DFT results

At the r2SCAN on r2SCAN+rVV10 geometries level, a C atom (in C8H11O2Si; bonded to 2 C and Si) of the adsorbed product of the step O-H* + SiPh(OMe)3 → O-SiPh(OMe)2* + MeOH on amorphous SiO2 with 4.1 OH per nm² (coverage 0.69 per nm²) (remark: one small patch, and a learned potential made the glass; the surface is metastable, as it has a lower form; the product may have lower forms) shows a Bader charge of C (ground state) of -0.76 e, a Bader charge of C (with the core hole, counting its charge) of -1.52 e and an adsorbate's gain of Bader electrons with the core hole (which overstates the charge transfer) of 0.08.